Computed values

revTPSS gives HfCdZn in P4/nmm (on the lattice of HfAgZn) a density of states within about 0.2 eV of the Fermi energy of 0.549 states/eV per atom.
r²SCAN predicts that W2Cr3Mo in Amm2 has an atomic volume of 13.7 Å³ per atom.
GFN1-xTB (tight binding) gives InGa2Al2As5 in I-4m2 (-1.5% uniaxial strain along [110]) (remark: without LO-TO splitting) a top zone-centre optical mode of 344 cm^-1.
r²SCAN gives BeZn3O4 in I-42m (under 2.5 GPa) a lowest zone-center optical phonon frequency (negative if imaginary) of 143.4 cm^-1.
DD-PBE0+SOC predicts that ordered Ba0.5Ca0.5InAlTe4 in P422 (-1% (001) biaxial strain) has a calculated direct band gap of 1.416 eV.
LDA gives KAgC2 in P4/mmm (-0.75% biaxial strain in the (110) plane) a calculated direct band gap of 2.326 eV.
PBEsol predicts that Zn6Te5Se in Cm has a compression modulus of 52 GPa.
PBEsol predicts that Ba4PtP in P2/m (-1% (010) biaxial strain) has an atomic volume of 45.0 Å³ per atom.
PBEsol gives ordered CdS0.25Se0.75 in Pmn21 (under 6 GPa) (remark: without LO-TO splitting) a top zone-centre optical mode of 310 cm^-1.
PBEsol predicts that NiGe2 in Pnnm (on the lattice of PtGe2) has a density of states within about 0.2 eV of the Fermi energy of 0.497 states/eV per atom, a Drude ħω_p (rms average over x, y and z) of 5.387 eV and a direction-averaged ρλ of 11.11 10⁻¹⁶ Ω m².
LDA predicts that CoCu5 in P4/mmm (lattice fixed to that of CoPt5) has a net magnetization of 0.29 μ_B/atom.
GLLB-SC predicts that ordered Ge0.5Si0.5O2 in Cmmm has a calculated bandgap of 5.51 eV.
r²SCAN predicts that Rb2TeO2F4 in C2/m has a ⟨d_NN⟩ for O of 1.802 angstrom.
PBEsol gives RuPdZn2 in Fm-3m a formation energy per atom of -0.19 eV per atom.
r²SCAN predicts that YScGa2 in Amm2 (remark: without LO-TO splitting) has a top zone-centre optical mode of 221 cm^-1.
MACE-MPA-0 (machine-learned potential) predicts that SrMgHgN2 in I4mm (remark: without LO-TO splitting) has a top zone-centre optical mode of 616 cm^-1.
evGW0@r²SCAN predicts that ordered Sn0.25Ge0.75S2 in P-4 (lattice fixed to that of SnGe3Se8) has a calculated direct band gap of 3.987 eV.
PET-MAD-S 1.6 (machine-learned potential) gives Ta5Cu in Cmmm a G_Hill of 37.24 GPa, a VRH-averaged elastic modulus E of 103.7 GPa, a ν_VRH of 0.392, a polycrystalline longitudinal sound velocity of 3.659 km/s, a polycrystalline transverse sound velocity of 1.540 km/s and a Debye characteristic temperature from elastic data of 201.4 K.
LDA gives ZnScTlSSe3 in P1 a hole effective mass (harmonic mean over directions) of 0.423 m0.
PBEsol+SOC gives FeIn2Si in P63/mmc a calculated bandgap of 0.00 eV.
HSE03 gives BaTeSe2 in P4mm (-2% (001) biaxial strain) an average Fermi velocity of 4.439 10⁵ m/s.
TASK gives SbAlPAs in Cc (lattice fixed to that of TlAlPAs) a density of states within about 0.2 eV of the Fermi energy of 0.244 states/eV per atom.
HSE06 gives Zr2NiIn in P4/mmm a calculated bandgap of 0.00 eV.
r²SCAN gives Mg2PtAg in P4/mmm a phonon-limited basal-plane resistivity at room temperature of 6.016 μΩ-cm, a phonon-limited resistivity along the c axis at room temperature of 5.731 μΩ-cm, a dimensionless electron–phonon coupling λ_el-ph of 0.306 and an electron mean free path at room temperature of 19.53 nm.